Computed values

crystal  system  method  remark  energy relative to AbC AbbA stacking [meV per unit cell]
bilayer of GaSe-type GaInS2 (S-In-Ga-S from the bottom) on SnSe2 in AbC BccB stacking  sites lettered from the bottom, anions in capitals, strained to a common lattice  HSE06-D3(BJ) on r2SCAN+rVV10 geometries  not checked against measurements; sensitive to the layer spacing, which this method didn't relax  4.91